We ran GLLB-SC on ordered Hf₀.₇₅Ti₀.₂₅O₂ [Immm] and found that its calculated band gap is 4.83 eV.

When a substitutional Zn impurity at the Nb site in NbIr₃ [Pm-3m] (1 in 8) is calculated with OFR2 (remark: doubtful), the substitution energy is 2.20 eV.

When the (010) surface of Pb3Sn2S2Te3 [Cm] (4.4 Å film) is calculated with DFT (PBEsol), the ionization energy is 4.65 eV.

We ran DFT (PBEsol) on ordered In₀.₂₅Al₀.₇₅As₀.₇₅Sb₀.₂₅(010) [Cm] (4.2 Å film) and found that its electron affinity is 3.78 eV.

We ran r2SCAN+rVV10 on Sr₂P(11-20) [R-3m] (6.7 Å film) and found that its density of states within about 0.2 eV of the Fermi level is 0.574 states/eV per atom.

When a (100) film of KNa2VO4 (about 14 Å thick (on the ordered crystal's own axes)) is calculated with HSE06 hybrid DFT, the electron affinity is 2.17 eV.

We ran HSE06 hybrid DFT on a (110) surface slab of TaRh₂Al (about 10 Å thick, with Sn for the outermost Al) and found that its work function is 4.49 eV.

We ran r2SCAN meta-GGA on GaBAl₆N₄As₄ [P1] and found that its mean distance from B to its nearest neighbour is 1.589 Å.

We ran r2SCAN+rVV10 on ordered In₀.₅Ga₀.₅AlO₃ [R3m] and found that its calculated widest gap near the Fermi level is 3.053 eV and its calculated gap between filled and empty levels is 3.053 eV.

We ran r2SCAN meta-GGA on Hf₃ZrIn₃ [P6₃/m] and found that its formation energy is -0.21 eV per atom.

We ran GFN1-xTB (tight binding) on ordered In₀.₆Ga₀.₄P₀.₈Sb₀.₂ [Cm] and found that its volume is 25.9 Å³ per atom.

When the neutral Co vacancy in CoNi₂Sb [P4/mmm] (32-atom cell, from the pure elements) is calculated with DFT (PBEsol), the formation energy is 0.45 eV.

When Ti₃Nb₂Al₂C₃ [R3m] is calculated with r2SCAN meta-GGA, the formation energy is -0.82 eV per atom.

We ran HSE06 hybrid DFT on Y2PdGa7 [P4mm] and found that its density of states within about 0.4 eV of the Fermi level is 0.232 states/eV per atom.

We ran HISS on a substitutional Se impurity at the Te site (5-fold site) in La₄Te₇ [Cmm2] (1 in 21) and found that its density of states within about 0.4 eV of the Fermi level is 0.122 states/eV per atom.

We ran MACE-MPA-0 (machine-learned potential) on CoNiCu₂ [P3m1] and found that its elastic constant C44 is 51.17 GPa, its Poisson's ratio (Hill average) is 0.320, its longitudinal speed of sound in a polycrystal is 5.281 km/s, its transverse speed of sound in a polycrystal is 2.719 km/s and its elastic Debye temperature is 402.1 K.